Calculated properties

With r2SCAN+rVV10, we obtain for NH<sub>4</sub>TlCl<sub>3</sub> (P1) a ⟨V$_{Bader}$⟩(Tl) of 25.1 Å³, a ⟨V$_{Bader}$⟩(N) of 15.6 Å³, a ⟨V$_{Bader}$⟩(H) of 3.0 Å³ and a ⟨V$_{Bader}$⟩(Cl) of 32.1 Å³.
With r²SCAN, we obtain for ScCuIn2 (Cmcm) a ⟨V$_{Bader}$⟩(Sc) of 13.2 Å³, a ⟨V$_{Bader}$⟩(Cu) of 17.7 Å³ and a ⟨V$_{Bader}$⟩(In) of 24.0 Å³.
Calculations on NiPt$_4$Sc$_5$ (P4/mmm) with r²SCAN yield a ⟨V$_{Bader}$⟩(Sc) of 10.2 Å³, a ⟨V$_{Bader}$⟩(Ni) of 20.8 Å³ and a ⟨V$_{Bader}$⟩(Pt) of 25.3 Å³.
Calculations on CoRh2InB (P4/mmm) with r²SCAN yield a ⟨V$_{Bader}$⟩(Co) of 11.6 Å³, a ⟨V$_{Bader}$⟩(Rh) of 16.4 Å³, a ⟨V$_{Bader}$⟩(In) of 15.4 Å³ and a ⟨V$_{Bader}$⟩(B) of 6.6 Å³.
With r²SCAN, we obtain for HfNiY (P4/nmm) a ⟨V$_{Bader}$⟩(Y) of 18.9 Å³, a ⟨V$_{Bader}$⟩(Hf) of 17.5 Å³ and a ⟨V$_{Bader}$⟩(Ni) of 28.0 Å³.
With r2SCAN+U, we obtain for BiCu3O4 (Pm-3n) a ⟨V$_{Bader}$⟩(Bi) of 15.6 Å³, a ⟨V$_{Bader}$⟩(Cu) of 11.0 Å³ and a ⟨V$_{Bader}$⟩(O) of 11.1 Å³.
With r²SCAN, we obtain for Fe$_3$Ga$_{16}$Sc$_4$ (P4/mmm) a ⟨V$_{Bader}$⟩(Sc) of 11.6 Å³, a ⟨V$_{Bader}$⟩(Fe) of 13.6 Å³ and a ⟨V$_{Bader}$⟩(Ga) of 18.0 Å³.
With r²SCAN, we obtain for Co$_3$GeNb$_2$ (P6$_3$/mmc) a ⟨V$_{Bader}$⟩(Nb) of 14.6 Å³, a ⟨V$_{Bader}$⟩(Co) of 12.4 Å³ and a ⟨V$_{Bader}$⟩(Ge) of 15.6 Å³.
Calculations on Cr$_8$Ta$_3$Ti (R3m) with r²SCAN yield a ⟨V$_{Bader}$⟩(Ti) of 10.0 Å³, a ⟨V$_{Bader}$⟩(Ta) of 15.6 Å³ and a ⟨V$_{Bader}$⟩(Cr) of 13.2 Å³.
With r²SCAN, we obtain for CuHoO$_8$W$_2$ (P2/c) a ⟨V$_{Bader}$⟩(Ho) of 12.9 Å³, a ⟨V$_{Bader}$⟩(Cu) of 11.1 Å³, a ⟨V$_{Bader}$⟩(W) of 9.1 Å³ and a ⟨V$_{Bader}$⟩(O) of 12.8 Å³.
Calculations on BaCa$_3$F$_8$ (Pm$\bar{3}$m) with r²SCAN yield a ⟨V$_{Bader}$⟩(Ba) of 22.1 Å³, a ⟨V$_{Bader}$⟩(Ca) of 11.9 Å³ and a ⟨V$_{Bader}$⟩(F) of 15.1 Å³.
Calculations on IrMgY$_4$ (F$\bar{4}$3m) with r²SCAN yield a ⟨V$_{Bader}$⟩(Y) of 22.9 Å³, a ⟨V$_{Bader}$⟩(Mg) of 30.4 Å³ and a ⟨V$_{Bader}$⟩(Ir) of 38.8 Å³.
With r²SCAN, we obtain for CrLaOS$_2$ (Pnma) a ⟨V$_{Bader}$⟩(La) of 19.1 Å³, a ⟨V$_{Bader}$⟩(Cr) of 9.4 Å³, a ⟨V$_{Bader}$⟩(O) of 11.9 Å³ and a ⟨V$_{Bader}$⟩(S) of 24.0 Å³.
Calculations on Ca$_2$CuNNi (P4/mmm) with r²SCAN yield a ⟨V$_{Bader}$⟩(Ca) of 13.6 Å³, a ⟨V$_{Bader}$⟩(Ni) of 18.4 Å³, a ⟨V$_{Bader}$⟩(Cu) of 28.0 Å³ and a ⟨V$_{Bader}$⟩(N) of 13.6 Å³.
With r²SCAN, we obtain for LaSc3Ag2 (P4/mmm) a ⟨V$_{Bader}$⟩(La) of 35.1 Å³, a ⟨V$_{Bader}$⟩(Sc) of 15.5 Å³ and a ⟨V$_{Bader}$⟩(Ag) of 29.6 Å³.
Calculations on ClOPa (C2/m) with r2SCAN+rVV10 yield a ⟨V$_{Bader}$⟩(Pa) of 20.3 Å³, a ⟨V$_{Bader}$⟩(O) of 11.4 Å³ and a ⟨V$_{Bader}$⟩(Cl) of 30.0 Å³.
Calculations on BNaO$_3$Ra (C2/m) with r²SCAN yield a ⟨V$_{Bader}$⟩(Na) of 8.3 Å³, a ⟨V$_{Bader}$⟩(Ra) of 26.4 Å³, a ⟨V$_{Bader}$⟩(B) of 1.6 Å³ and a ⟨V$_{Bader}$⟩(O) of 16.4 Å³.
Calculations on ZnMnAs2O7 (P21/c) with r2SCAN+U yield a ⟨V$_{Bader}$⟩(Zn) of 9.3 Å³, a ⟨V$_{Bader}$⟩(Mn) of 10.7 Å³, a ⟨V$_{Bader}$⟩(As) of 7.3 Å³ and a ⟨V$_{Bader}$⟩(O) of 14.3 Å³.
With r2SCAN+rVV10, we obtain for Mn$_2$PdTe$_4$ (Fd$\bar{3}$m) a ⟨V$_{Bader}$⟩(Mn) of 12.6 Å³, a ⟨V$_{Bader}$⟩(Pd) of 23.9 Å³ and a ⟨V$_{Bader}$⟩(Te) of 32.6 Å³.
Calculations on SrMgInAl2 (Imm2) with r²SCAN yield a ⟨V$_{Bader}$⟩(Sr) of 20.9 Å³, a ⟨V$_{Bader}$⟩(Mg) of 8.0 Å³, a ⟨V$_{Bader}$⟩(In) of 40.2 Å³ and a ⟨V$_{Bader}$⟩(Al) of 27.6 Å³.
Calculations on ZnGa11 (P6/mmm) with r²SCAN yield a ⟨V$_{Bader}$⟩(Zn) of 16.8 Å³ and a ⟨V$_{Bader}$⟩(Ga) of 18.0 Å³.
With r²SCAN, we obtain for La$_2$N$_3$Ti (C2/c) a ⟨V$_{Bader}$⟩(La) of 20.3 Å³, a ⟨V$_{Bader}$⟩(Ti) of 8.8 Å³ and a ⟨V$_{Bader}$⟩(N) of 15.7 Å³.
With r²SCAN, we obtain for Cu$_4$PdYb (F$\bar{4}$3m) a ⟨V$_{Bader}$⟩(Yb) of 13.9 Å³, a ⟨V$_{Bader}$⟩(Pd) of 19.2 Å³ and a ⟨V$_{Bader}$⟩(Cu) of 13.0 Å³.
Calculations on Au$_4$Ga$_7$La$_3$ (C2/m) with r²SCAN yield a ⟨V$_{Bader}$⟩(La) of 21.6 Å³, a ⟨V$_{Bader}$⟩(Au) of 25.3 Å³ and a ⟨V$_{Bader}$⟩(Ga) of 17.8 Å³.